crystal	space group	functional	result
Pt3Nd	Pm-3m	DFT (r2SCAN)	calculated density 16.67 g/cm³; ΔE vs. competing phases 71 meV/atom; electronic DOS g(EF) 0.65 per eV per atom
Bi12Ni4Sr	Im-3	r2SCAN+rVV10	calculated density 10.50 g/cm³; cohesive energy (E_coh) 3.16 eV/atom; electronic DOS g(EF) 0.52 per eV per atom